Computed values

## Sn₂CoLa₆ (space group No. 189), +1.5% biaxial strain in the (0001) plane
r2SCAN results
mean density of states in a window of roughly ±0.2 eV centred on EF: 1.275 states/eV per atom
energy relative to the unstrained structure: 3.315 meV per atom
mean in-plane normal stress in the tension-positive convention: 1.120 GPa

## VTiO₄ (space group No. 119)
PBEsol results
mean density of states in a window of roughly ±0.2 eV centred on EF: 0.515 states/eV per atom
spin polarization near the Fermi level: 88.99 %
maximum atom-resolved spin moment: 0.896 μ_B

## W2Cu (space group P63/mmc), on the lattice of V2Cu
optB86b-vdW results
mean density of states in a window of roughly ±0.2 eV centred on EF: 0.493 states/eV per atom

## Ti2ZnGa3 (space group Cmmm), -1.5% uniaxial strain along [100], other dimensions held
LDA results
mean density of states in a window of roughly ±0.2 eV centred on EF: 0.453 states/eV per atom